DFT results

LiLa₂AgO₂Se₂ (space group P-4m2, no. 115) by DFT (PBEsol) -> Debye temperature from elastic constants 302.6 K
BeZnGe2As4 (space group I-4) by DFT (PBEsol) -> Debye temperature from elastic constants 358.4 K
Zr₂TaIn (space group P4/mmm, no. 123) by DFT (PBEsol) -> Debye temperature from elastic constants 261.5 K
ZrAlB₄ (space group Pmma, no. 51), superlattice with 2/2 periodicity by DFT (PBEsol) -> Debye temperature from elastic constants 899.5 K
Zr₂GeC (space group R3m, no. 160) by hybrid DFT (HSE06) -> Debye temperature from elastic constants 493.0 K
Ca₂ZnO₃ (space group Cmc2₁, no. 36) by DFT (PBEsol) -> Debye temperature from elastic constants 402.5 K
MgZn₄O₅ (space group I-4, no. 82) by DFT-LDA -> Debye temperature from elastic constants 381.4 K
Mo₂Al₃ (space group Fdd2, no. 43) by DFT (PBEsol) -> Debye temperature from elastic constants 478.9 K
Sc₂Se₂Te (space group Immm, no. 71) by DFT-LDA -> Debye temperature from elastic constants 294.7 K
Ti₃Cu₂NiGaAl₂ (space group Amm2, no. 38) by DFT (PBEsol) -> Debye temperature from elastic constants 468.2 K
Hf2RuCu (space group P4/mmm) by DFT (PBEsol) -> Debye temperature from elastic constants 294.9 K
GaP (space group Cmc21) by PET-OMAD-S (machine-learned potential) -> Debye temperature from elastic constants 397.5 K; vs measured: GaP (F-43m): Debye temperature = 446 K (300 K)
HfPtPdCu (space group I-4m2) by DFT (PBEsol) -> Debye temperature from elastic constants 310.4 K
LiNi₂IO₆ (space group R3, no. 146) by CAM-B3LYP -> Debye temperature from elastic constants 502.1 K
KAgCdSeS (space group P-1) by PET-MAD-S 1.6+D3(BJ) (machine-learned potential) -> Debye temperature from elastic constants 149.9 K
HfZrCO (space group P4/mmm) by DFT (PBEsol) -> Debye temperature from elastic constants 522.9 K
Y₂GeO₅ (space group Cmc2₁, no. 36) by DFT (PBEsol) -> Debye temperature from elastic constants 450.6 K
Fr2CdH4 (space group I4/mmm) by DFT (PBEsol) -> Debye temperature from elastic constants 153.0 K
Mo₂Sn₃Sb (space group Fmm2, no. 42) by DFT (PBEsol) -> Debye temperature from elastic constants 361.4 K
AuNiS₂ (space group R-3m, no. 166) by DFT (r2SCAN) -> Debye temperature from elastic constants 263.3 K
RbMgAs (space group P4/nmm, no. 129) by DFT (PBEsol) -> Debye temperature from elastic constants 237.7 K
VPtGe (space group P2₁/m, no. 11) by hybrid DFT (HSE06) -> Debye temperature from elastic constants 372.2 K
SrAg₂Se₂ (space group P-3m1, no. 164) by DFT (PBEsol) -> Debye temperature from elastic constants 191.4 K
SrMoS4 (space group I41/a) by DFT (PBEsol) -> Debye temperature from elastic constants 198.4 K
SrMg4O5 (space group C2/m) by MACE-MPA-0 (machine-learned potential) -> Debye temperature from elastic constants 609.2 K
Li₂SrTe₂ (space group P-3m1, no. 164) by DFT (PBEsol) -> Debye temperature from elastic constants 232.0 K
MoRu₃RhAl₃ (space group Amm2, no. 38) by DFT (PBEsol) -> Debye temperature from elastic constants 511.0 K
MgGeN₂ (space group I-42d, no. 122) by DFT (PBEsol) -> Debye temperature from elastic constants 616.3 K
MgZn₂SSe₂ (space group I-4m2, no. 119) by DFT (PBEsol) -> Debye temperature from elastic constants 277.4 K
AgInTe₂ (space group R3m, no. 160) by DFT (PBEsol) -> Debye temperature from elastic constants 139.2 K; vs measured: AgInTe2 (chalcopyrite, I-42d): Debye temperature = 156 K (calorimetric, 0 K value, low-temperature specific heat)
TaNbMo2 (space group P4/mmm) by DFT (PBEsol) -> Debye temperature from elastic constants 360.2 K
NiCu₂Pt (space group P4/mmm, no. 123) by DFT (PBEsol) -> Debye temperature from elastic constants 337.7 K